Computed values

Within vdW-DF-cx, CsHBr2Cl2 in C2/m, No. 12 is found to have a magnetic moment of 0.00 μB per atom. Within r2SCAN+D4, GeOHF in P212121, No. 19 is found to have a volume of 12.6 Å³ per atom.